{"formula": "clean Ru(0001) surface", "case": "reaction Hf(OtBu)4 → C16H35HfO4* + H* (by C-H scission; Hf(OtBu)4 = tetrakis(tert-butoxo)hafnium) at a full inhibitor layer of ethanol (bound by EtOH → C2H5O* + ½ H2; 5.7 per nm²), less one molecule per cell,, 1.57 nm² cell", "xc": "rev-vdW-DF2//r²SCAN+rVV10", "remark": "not checked against measurements; the inhibitors move aside, over an unknown barrier", "reaction energy from the separated reactants to the adsorbed products [eV]": -0.02}